Cd2SnSiP4 (I-4), (101) surface, ending in half a plane of P over Cd, P and Sn and, on the other side, ending in half a plane of P over Cd; DFT-r2SCAN; average surface energy of the two slab faces: 0.82 J/m^2; filled surface-state level above Ev: 0.31 eV; bulk CBM minus lowest unoccupied surface-state energy: 0.70 eV; directionally averaged mean tensile surface stress f: 1.3 N/m
Mg3Ru2 (No. 213), (111) slab, outermost layer 3 Ru, subsurface Ru and, on the other side, outermost layer 3 Mg, subsurface 3 Mg and 3 Mg; DFT-r2SCAN; average surface energy of the two slab faces: 1.60 J/m^2; directionally averaged mean tensile surface stress f: 1.2 N/m
Sc2Ni2In (No. 127), (110) slab, outermost layer 2 In, subsurface Sc and, on the other side, outermost layer Sc, subsurface Ni; DFT-r2SCAN; average surface energy of the two slab faces: 1.62 J/m^2; directionally averaged mean tensile surface stress f: 1.1 N/m
Sn5Te6 (No. 12), (001) slab, outermost layer 2 Sn, subsurface 3 Te and, on the other side, outermost layer 3 Te, subsurface 3 Sn; r2SCAN+rVV10; average surface energy of the two slab faces: 0.37 J/m^2; directionally averaged mean tensile surface stress f: 0.9 N/m
CuHg2GaSe4 (I-4), (001) surface, ending in CuHg over 2 Se and, on the other side, ending in 2 Se over HgGa; r2SCAN+rVV10; average surface energy of the two slab faces: 0.70 J/m^2; directionally averaged mean tensile surface stress f: 0.9 N/m
Ti5C4N (No. 166), (10-11) slab, outermost layer half a plane of C, subsurface Ti and N and, on the other side, outermost layer half a plane of C, subsurface Ti, C, Ti, C, Ti and C; DFT-r2SCAN; average surface energy of the two slab faces: 3.80 J/m^2; directionally averaged mean tensile surface stress f: -1.4 N/m
Y3ScAl8 (No. 160), (01-12) slab, outermost layer 6 Al, subsurface 2 Y and, on the other side, outermost layer YSc, subsurface 2 Al; DFT-r2SCAN; average surface energy of the two slab faces: 1.38 J/m^2; directionally averaged mean tensile surface stress f: 1.2 N/m
AuIn2 (No. 11), (001) slab, outermost layer half a plane of In, subsurface Au and, on the other side, outermost layer half a plane of In, subsurface In; DFT-r2SCAN; average surface energy of the two slab faces: 0.62 J/m^2; directionally averaged mean tensile surface stress f: 0.7 N/m
RbCuCl3 (No. 15), (001) slab, outermost layer Cl, subsurface Cu and, on the other side, outermost layer Cl, subsurface Rb; DFT-r2SCAN; average surface energy of the two slab faces: 0.23 J/m^2; bulk CBM minus lowest unoccupied surface-state energy: 0.14 eV; directionally averaged mean tensile surface stress f: 0.0 N/m
MgCdTeSe (R3m), (10-14) surface, ending in Cd over Te and, on the other side, ending in Mg over Se; r2SCAN+rVV10; average surface energy of the two slab faces: 0.58 J/m^2; directionally averaged mean tensile surface stress f: 0.6 N/m
Sc3Ni2Zn3 (P-62m), (10-10) surface, ending in Zn over Ni and, on the other side, ending in ScZn over Zn; DFT-r2SCAN; average surface energy of the two slab faces: 1.53 J/m^2; directionally averaged mean tensile surface stress f: 0.5 N/m
Sc16O15 (No. 166), (0001) slab, outermost layer half a plane of Sc, subsurface 4 O and 4 Sc and, on the other side, outermost layer half a plane of Sc, subsurface 4 O; DFT-r2SCAN; average surface energy of the two slab faces: 1.69 J/m^2; directionally averaged mean tensile surface stress f: 0.9 N/m
BiCr3(BO3)4 (No. 155), (01-12) slab, outermost layer O, subsurface BiBO (out of BiCrB2O2) and O and, on the other side, outermost layer O, subsurface CrBO (out of BiCrB2O2), O and O; r2SCAN+U; average surface energy of the two slab faces: 1.28 J/m^2; filled surface-state level above Ev: 0.39 eV; bulk CBM minus lowest unoccupied surface-state energy: 1.17 eV; directionally averaged mean tensile surface stress f: 0.6 N/m
Sr2Zn4InGe3 (P-4m2), (100) surface, ending in SrZn2Ge2 over SrZn2InGe and, on the other side, ending in SrZn2InGe over SrZn2Ge2; DFT-r2SCAN; average surface energy of the two slab faces: 0.78 J/m^2; directionally averaged mean tensile surface stress f: 1.5 N/m
SrCa3Mg8 (R3m), (10-11) surface, ending in Mg over Ca, 3 Mg, Ca, Mg and Ca and, on the other side, ending in Sr over 3 Mg; DFT-r2SCAN; average surface energy of the two slab faces: 0.70 J/m^2; directionally averaged mean tensile surface stress f: 0.3 N/m
MgCdSi2As4 (No. 82), (101) slab, outermost layer half a plane of As, subsurface Cd and, on the other side, outermost layer half a plane of As, subsurface Mg; DFT-r2SCAN; average surface energy of the two slab faces: 0.80 J/m^2; bulk CBM minus lowest unoccupied surface-state energy: 0.37 eV; directionally averaged mean tensile surface stress f: 2.0 N/m
HfFe6Ga6 (Immm), (010) surface, ending in HfGa4 over Ga and, on the other side, ending in Ga over 6 Fe; DFT-r2SCAN; average surface energy of the two slab faces: 1.74 J/m^2; directionally averaged mean tensile surface stress f: 2.5 N/m
Ti2ZnC MAX phase, (0001) slab, outermost layer Ti, subsurface C and, on the other side, outermost layer Zn, subsurface Ti; DFT-r2SCAN; average surface energy of the two slab faces: 1.80 J/m^2; directionally averaged mean tensile surface stress f: 0.8 N/m
Y2RuZn (No. 123), (100) slab, outermost layer 2 Y, subsurface RuZn and, on the other side, outermost layer RuZn, subsurface 2 Y; DFT-r2SCAN; average surface energy of the two slab faces: 1.61 J/m^2; directionally averaged mean tensile surface stress f: 0.7 N/m
HgCdTe2 (No. 156), (10-12) slab, outermost layer half a plane of Cd, subsurface Te; r2SCAN+rVV10; average surface energy of the two slab faces: 0.39 J/m^2; filled surface-state level above Ev: 0.20 eV; directionally averaged mean tensile surface stress f: 0.3 N/m
La3NbO7 (No. 20), (110) slab, outermost layer O, subsurface 2 O and, on the other side, outermost layer O, subsurface O and 2 O; DFT-r2SCAN; average surface energy of the two slab faces: 0.87 J/m^2; filled surface-state level above Ev: 0.36 eV; directionally averaged mean tensile surface stress f: 1.3 N/m
Ti5Mn3 (No. 123), (001) slab, outermost layer Ti, subsurface Mn; DFT-r2SCAN; average surface energy of the two slab faces: 1.52 J/m^2; directionally averaged mean tensile surface stress f: 3.0 N/m
Sr3NiPtO6 (R-3c), (10-11) surface, ending in O over SrNi and, on the other side, ending in Sr over O; r2SCAN+U; average surface energy of the two slab faces: 1.32 J/m^2; filled surface-state level above Ev: 0.40 eV; bulk CBM minus lowest unoccupied surface-state energy: 1.53 eV; directionally averaged mean tensile surface stress f: 0.7 N/m
Rb2Pt(CN)4 (No. 74), (100) slab, outermost layer half a plane of Rb, subsurface N; DFT-r2SCAN; average surface energy of the two slab faces: 0.18 J/m^2; directionally averaged mean tensile surface stress f: -0.3 N/m
Y5Pd2In4 (No. 55), (110) slab, outermost layer half a plane of In, subsurface Pd, Y, Pd, In, 2 Y, 2 Y, In, Pd, Y, Pd, 2 In and In and, on the other side, outermost layer half a plane of In, subsurface In, Y, 2 Y, Y, In, 2 In and Pd; DFT-r2SCAN; average surface energy of the two slab faces: 1.20 J/m^2; directionally averaged mean tensile surface stress f: 0.7 N/m
ZnScInS4 (Imma), (001) surface, ending in half a plane of Zn over In2S4 and, on the other side, ending in half a plane of Zn over Sc2S4; DFT-r2SCAN; average surface energy of the two slab faces: 0.55 J/m^2; filled surface-state level above Ev: 0.39 eV; directionally averaged mean tensile surface stress f: 0.2 N/m
ErCoGa5 (P4/mmm), (100) surface, ending in ErCoGa2 over 3 Ga and, on the other side, ending in 3 Ga over ErCoGa2; DFT-r2SCAN; average surface energy of the two slab faces: 1.33 J/m^2; directionally averaged mean tensile surface stress f: 1.8 N/m
tetragonal ZrAl3, (001) slab, outermost layer 2 Al, subsurface Al and, on the other side, outermost layer Al, subsurface Zr; DFT-r2SCAN; average surface energy of the two slab faces: 1.70 J/m^2; directionally averaged mean tensile surface stress f: -0.1 N/m
SrNiRuO6 (No. 5), (11-1) slab, outermost layer 0.5 O (out of 2 O), subsurface 2 O and Ni and, on the other side, outermost layer 1.5 O (out of 2 O), subsurface Ru; r2SCAN+U; average surface energy of the two slab faces: 0.55 J/m^2; directionally averaged mean tensile surface stress f: 0.5 N/m
ScZrCo2Al (No. 44), (011) slab, outermost layer ScCo, subsurface Al and, on the other side, outermost layer ZrCo, subsurface Al; DFT-r2SCAN; average surface energy of the two slab faces: 1.91 J/m^2; directionally averaged mean tensile surface stress f: 1.2 N/m
Cu3Sn(PO4)4 (No. 6), (101) slab, outermost layer 2 O, subsurface O; DFT-r2SCAN; average surface energy of the two slab faces: 0.51 J/m^2; directionally averaged mean tensile surface stress f: 0.3 N/m
Y3Au2In (No. 123), (001) slab, outermost layer Y, subsurface Au and, on the other side, outermost layer In, subsurface Y; DFT-r2SCAN; average surface energy of the two slab faces: 1.25 J/m^2; directionally averaged mean tensile surface stress f: 0.6 N/m